Computed values

Stillinger-Weber (force field) predicts that zinc blende ZnS (under uniaxial strain of -0.8% in the [111] direction) has an E_strained − E_unstrained of 0.265 meV per atom and a tension-positive uniaxial stress of -0.448 GPa.

PBEsol gives NaAlSi [No. 129] ((001) biaxial strain, ε_∥ = +2%, ε_⊥ = 0) an E_strained − E_unstrained of 5.790 meV per atom and an avg. in-plane stress (+ = tension) of 2.170 GPa.